Compound	System	Method	Remark	Log10 of the uptake rate on Ru(0001) over that on SiOCH (250 °C)	Log10 of the uptake rate on Ru(0001) over that on SiOCH (350 °C)
bare Ru(0001) versus methylated amorphous SiO2 (a model of SiOCH), with 2.8 Si-CH3 and 1.4 OH per nm²	initial uptake of bis(ethylcyclopentadienyl)ruthenium after the inhibitor 1-hexyne (100 Pa; a full layer wherever it stays), precursor at 10 Pa	transition-state theory on rev-vdW-DF2//r2SCAN+rVV10 (no better than guessing on published processes)	this method missed its lab check on sticking probabilities; first steps on ideal surfaces, not a film's selectivity; one patch of a glass that a learned potential made; the slab may have a lower form; this approach missed its lab check on selectivity; uptake on Ru(0001) is rough; uptake on SiOCH may be too high	-35.0	-30.1